Simulation summary

Calculations on the (010) surface plane of ordered Hf<sub>0.5</sub>Ti<sub>0.5</sub>O<sub>2</sub> (space group P2<sub>1</sub>2<sub>1</sub>2, No. 18) (film thickness 7.6 Å) with vdW-DF-cx (remark: doubtful: it includes the strain energy of another functional's geometry) yield a surface formation energy of 1.65 J/m². With rSCAN, we obtain for the (110) surface plane of intermetallic Li<sub>2</sub>AgSn (space group Fm-3m, No. 225) (film thickness 8.9 Å) a work function φ of 3.72 eV.